Computed values

Within rVV10, Sc2 Se2 Te1 (space group R3m) is found to have a min. optical phonon freq. at Γ (imag. as negative) of 55.94 cm-1.
Within HSE06, lanthanum tantalate (LaTaO<sub>4</sub>) (space group I4<sub>1</sub>/a) (+1.2% (001) biaxial strain) is found to have a min. optical phonon freq. at Γ (imag. as negative) of 74.47 cm-1.
C3 Hf1 Nb1 Ta1 (space group Imm2) (uniaxial [100] strain of -1.5%, laterally clamped) was studied in PBEsol, where its min. optical phonon freq. at Γ (imag. as negative) equals 146.5 cm-1.
Mg1 Se3 Zn2 (space group I-4m2) was studied in WC, where its min. optical phonon freq. at Γ (imag. as negative) equals 59.90 cm-1.
Ga2Sc2AlN5 (space group R3m) (at 6 GPa) was studied in r²SCAN, where its min. optical phonon freq. at Γ (imag. as negative) equals 110.2 cm-1, its relative permittivity ε<sub>r</sub> (electronic contribution, averaged over directions) equals 7.796 and its orientationally averaged refractive index in the long-wavelength limit equals 2.792.
Br3 Cs5 F1 H1 (space group Cm) was studied in PBEsol, where its min. optical phonon freq. at Γ (imag. as negative) equals 22.49 cm-1, its relative permittivity ε<sub>r</sub> (electronic contribution, averaged over directions) equals 2.735 and its orientationally averaged refractive index in the long-wavelength limit equals 1.654.
Within r²SCAN, Ir1 P1 S1 (space group P2<sub>1</sub>3) (uniaxial [001] strain of +3.6%, laterally clamped) is found to have a min. optical phonon freq. at Γ (imag. as negative) of 131.0 cm-1.
Hg3 Mg1 S4 (space group P-43m) was studied in r²SCAN, where its min. optical phonon freq. at Γ (imag. as negative) equals 19.52 cm-1.
Within rVV10, HfRuI6 (space group P-31m) (+0.75% biaxial strain in the (0001) plane) is found to have a min. optical phonon freq. at Γ (imag. as negative) of -49.62 cm-1.
Within r²SCAN, Cd2 Na2 S1 Se2 (space group C2/m) is found to have a min. optical phonon freq. at Γ (imag. as negative) of 53.67 cm-1, a relative permittivity ε<sub>r</sub> (electronic contribution, averaged over directions) of 4.868 and an orientationally averaged refractive index in the long-wavelength limit of 2.206.
Within r²SCAN, BiSbO4 (space group I41/a) is found to have a min. optical phonon freq. at Γ (imag. as negative) of 65.22 cm-1.
Within rVV10, Rh3 Sb1 (space group Pm-3m) is found to have a min. optical phonon freq. at Γ (imag. as negative) of 110.5 cm-1.
Within MACE-MPA-0 (machine-learned potential), ZrPd5 (space group Cmmm) is found to have a min. optical phonon freq. at Γ (imag. as negative) of 105.9 cm-1.
Br5 Cl1 Cs2 Li4 (space group I-42m) was studied in HSE06, where its min. optical phonon freq. at Γ (imag. as negative) equals 42.23 cm-1.
Ag1 In1 O4 Zn2 (space group I-42m) (-1% strain applied along the [110] axis) was studied in PBEsol, where its min. optical phonon freq. at Γ (imag. as negative) equals 34.95 cm-1.
Within MACE-MPA-0+D3(BJ) (machine-learned potential), Ca1 N1 O2 Sb1 (space group Ima2) (in the SrSbNO<sub>2</sub> lattice) is found to have a min. optical phonon freq. at Γ (imag. as negative) of -150.5 cm-1.